AM05 run on intermetallic Ba2Ag, (100) surface slab, thickness of about 12 Å, with substitution of the outermost Ag by Cu finished: electronic density of states near the Fermi level (within about 0.2 eV) = 0.915 states/eV per atom
DFT (r2SCAN) run on cesium gold sulfide (CsAuS) (Cmcm, #63), (010) face, 8.4 Å thick film finished: average nearest-neighbor distance = 2.719 Å, distance between the top and bottom atomic planes of the slab = 7.496 Å, closest atom–atom distance = 2.307 Å
DFT (PBEsol) run on calcium bismuth oxide (CaBi2O4) (C2/m, #12), (010) face, 8.8 Å thick film finished: CBM depth below vacuum = 2.86 eV
DFT (r2SCAN) run on ordered Ba0.5Ca0.5ZnSn (P-3m1, #164), neutral tin-on-zinc antisite defect, 24-atom simulation cell finished: mean radial shift ⟨Δr⟩ of the defect's first neighbours (negative if inward) = 0.093 Å, largest displacement of a host atom = 0.259 Å